Simulation summary

According to r²SCAN, rutile titanium dioxide has a ρ_calc of 4.25 g/cm^3, an E_hull (compound itself excluded from the hull) of 14 meV/atom and a cohesive energy (E_coh) of 6.77 eV atom⁻¹. Experiment gives TiO2 (P42/mnm) a density of 4.26 g/cm³ (rutile, white pigment) and a cohesive energy of 6.6 eV per atom (rutile).

According to r²SCAN, In2AgLiSe4 in I-4, No. 82 has a ρ_calc of 5.04 g/cm^3, an E_hull (compound itself excluded from the hull) of 0 meV/atom and a cohesive energy (E_coh) of 3.21 eV atom⁻¹.

According to GGA-PBEsol, Zn2TiLi in Fm-3m, No. 225 has a ρ_calc of 5.42 g/cm^3 and an electronic density of states at the Fermi level N(E_F) of 0.54 per eV per atom.

At the r2SCAN+rVV10 level, zinc silicon arsenide (ZnSiAs2) in P-4m2, No. 115 shows a ρ_calc of 4.76 g/cm^3, an E_hull (compound itself excluded from the hull) of 45 meV/atom and a cohesive energy (E_coh) of 3.38 eV atom⁻¹. As measured, ZnSiAs2 (chalcopyrite, I-42d) has a density of 4.7 g/cm³.

At the r²SCAN level, K4Rb2O in P-6m2, No. 187 shows a ρ_calc of 1.20 g/cm^3, an E_hull (compound itself excluded from the hull) of 40 meV/atom, a cohesive energy (E_coh) of 1.57 eV atom⁻¹ and an electronic density of states at the Fermi level N(E_F) of 0.51 per eV per atom.

According to r2SCAN+U, Mg2TaVO6 in R3 has a ρ_calc of 5.87 g/cm^3 and an E_hull (compound itself excluded from the hull) of 25 meV/atom.

According to r2SCAN+rVV10, VSbO5 in C2/c, No. 15 has a ρ_calc of 4.25 g/cm^3 and a cohesive energy (E_coh) of 5.15 eV atom⁻¹.

At the r²SCAN level, Na2TaNbO4 in Pmma shows a ρ_calc of 7.35 g/cm^3, an E_hull (compound itself excluded from the hull) of 4 meV/atom and a cohesive energy (E_coh) of 5.94 eV atom⁻¹.

According to r²SCAN, Ta2Si4O13 in P321, No. 150 has a ρ_calc of 3.67 g/cm^3 and a cohesive energy (E_coh) of 6.72 eV atom⁻¹.

According to r²SCAN, SnBrF in P21/c, No. 14 has a ρ_calc of 4.65 g/cm^3, an E_hull (compound itself excluded from the hull) of -3 meV/atom and a cohesive energy (E_coh) of 3.46 eV atom⁻¹.

According to r²SCAN, ilmenite-type magnesium metastannate has a ρ_calc of 5.62 g/cm^3, an E_hull (compound itself excluded from the hull) of 9 meV/atom and a cohesive energy (E_coh) of 5.01 eV atom⁻¹.

According to r2SCAN+rVV10, Zn2SiSe4 in I-4, No. 82 has a ρ_calc of 4.93 g/cm^3, an E_hull (compound itself excluded from the hull) of 13 meV/atom and a cohesive energy (E_coh) of 3.39 eV atom⁻¹.

At the r2SCAN+rVV10 level, Ga2GeTe in Pmn21, No. 31 shows a ρ_calc of 5.37 g/cm^3, an E_hull (compound itself excluded from the hull) of 42 meV/atom and a cohesive energy (E_coh) of 3.34 eV atom⁻¹.

According to r²SCAN, Pd2Fe3SiSe12 in C2/c, No. 15 has a ρ_calc of 5.52 g/cm^3, an E_hull (compound itself excluded from the hull) of 59 meV/atom, a cohesive energy (E_coh) of 3.48 eV atom⁻¹ and an electronic density of states at the Fermi level N(E_F) of 0.22 per eV per atom.

According to r²SCAN, Al6ZrSc in Fm-3m, No. 225 has a ρ_calc of 3.63 g/cm^3, an E_hull (compound itself excluded from the hull) of 5 meV/atom, a cohesive energy (E_coh) of 4.41 eV atom⁻¹ and an electronic density of states at the Fermi level N(E_F) of 0.28 per eV per atom.

According to r2SCAN+rVV10, AlCu in Pm-3m, No. 221 has a ρ_calc of 5.86 g/cm^3, an E_hull (compound itself excluded from the hull) of 66 meV/atom, a cohesive energy (E_coh) of 4.10 eV atom⁻¹ and an electronic density of states at the Fermi level N(E_F) of 0.26 per eV per atom. In the lab, AlCu (η, C2/m) shows a density of 5.31 g/cm³.

At the r²SCAN level, SnGeSi4 in P2/m shows a ρ_calc of 3.65 g/cm^3, an E_hull (compound itself excluded from the hull) of 53 meV/atom and a cohesive energy (E_coh) of 4.25 eV atom⁻¹.

According to r²SCAN, PtCu5Zn3 in Imm2 has a ρ_calc of 10.40 g/cm^3, an E_hull (compound itself excluded from the hull) of 35 meV/atom, a cohesive energy (E_coh) of 3.46 eV atom⁻¹ and an electronic density of states at the Fermi level N(E_F) of 0.33 per eV per atom.

At the r2SCAN+U level, CrO(OH) in Pmn21 shows a ρ_calc of 4.51 g/cm^3 and an E_hull (compound itself excluded from the hull) of -12 meV/atom. As measured, CrO(OH) (bracewellite, Pnma) has a density of 4.47 g/cm³ (single crystal).

According to r2SCAN+rVV10, Ra3GeO in P63/mmc, No. 194 has a ρ_calc of 7.68 g/cm^3, an E_hull (compound itself excluded from the hull) of 68 meV/atom and a cohesive energy (E_coh) of 3.66 eV atom⁻¹.

According to r2SCAN+rVV10, Zn2InPS2 in Pca21 has a ρ_calc of 4.42 g/cm^3, an E_hull (compound itself excluded from the hull) of 37 meV/atom and a cohesive energy (E_coh) of 3.35 eV atom⁻¹.

At the r2SCAN+U level, NiBiAg3O6 in C2, No. 5 shows a ρ_calc of 7.59 g/cm^3 and an E_hull (compound itself excluded from the hull) of 93 meV/atom.

At the optB86b-vdW level, W2SiSe2S4 in P-3m1 shows a ρ_calc of 6.66 g/cm^3 and an E_hull (compound itself excluded from the hull) of 47 meV/atom.

At the r2SCAN+U level, MgNiB2O6 in R-3, No. 148 shows a ρ_calc of 3.91 g/cm^3 and an E_hull (compound itself excluded from the hull) of 98 meV/atom.

According to r²SCAN, TiNaO2 in Pmmn, No. 59 has a ρ_calc of 4.05 g/cm^3, a cohesive energy (E_coh) of 5.52 eV atom⁻¹ and an electronic density of states at the Fermi level N(E_F) of 0.167 per eV per atom.

At the r²SCAN level, LaBO3 in Cc shows a ρ_calc of 4.75 g/cm^3, an E_hull (compound itself excluded from the hull) of 40 meV/atom and a cohesive energy (E_coh) of 7.03 eV atom⁻¹. When LaBO3 (high-temperature monoclinic, P21/m) is measured, the density is 5.12 g/cm³ (X-ray density).

According to r2SCAN+rVV10, Li7MgCu4Ge3Si in R3m has a ρ_calc of 4.56 g/cm^3, an E_hull (compound itself excluded from the hull) of 23 meV/atom, a cohesive energy (E_coh) of 3.21 eV atom⁻¹ and an electronic density of states at the Fermi level N(E_F) of 0.24 per eV per atom.

According to r2SCAN+rVV10, Ge3Te4 in R-3m, No. 166 has a ρ_calc of 6.34 g/cm^3, an E_hull (compound itself excluded from the hull) of 29 meV/atom and an electronic density of states at the Fermi level N(E_F) of 0.61 per eV per atom.

According to r²SCAN, MgVO3 in R3c has a ρ_calc of 4.16 g/cm^3 and a cohesive energy (E_coh) of 5.74 eV atom⁻¹.

At the r2SCAN+rVV10 level, K2PrSbS4 in P2/c shows a ρ_calc of 3.55 g/cm^3 and an E_hull (compound itself excluded from the hull) of 28 meV/atom.

According to r2SCAN+rVV10, Ta5Se8 in R3m has a ρ_calc of 9.54 g/cm^3, an E_hull (compound itself excluded from the hull) of 43 meV/atom and a cohesive energy (E_coh) of 5.74 eV atom⁻¹.

At the r²SCAN level, Pt10CsAs3 in Amm2, No. 38 shows a ρ_calc of 14.54 g/cm^3, a cohesive energy (E_coh) of 4.99 eV atom⁻¹ and an electronic density of states at the Fermi level N(E_F) of 0.47 per eV per atom.